DFT results

LuTiAl6 (No. 187) / DFT (PBEsol) / E_form -0.33 eV atom⁻¹
MnNiPdO6 (No. 149) / MS2 / magnetic moment per atom 0.33 μ_B/atom
Hf2ZrTa3Ti6 (Cmmm) / DFT (PBEsol) / near-Fermi-level density of states (DOS, window half-width ≈ 0.4 eV) 1.481 states/eV per atom / Voigt–Reuss–Hill shear modulus 31.05 GPa / Hill Young's modulus EH 85.93 GPa / Poisson's ratio (Voigt–Reuss–Hill average) 0.384 / longitudinal wave velocity of the polycrystalline aggregate 4.111 km s⁻¹ / aggregate shear-wave velocity VS 1.787 km s⁻¹
Cu2TeBr6 (No. 148), -1.2% axial strain in the [1-100] direction / HSE06+D3 (remark: without LO-TO splitting) / highest Γ-point phonon frequency 194 1/cm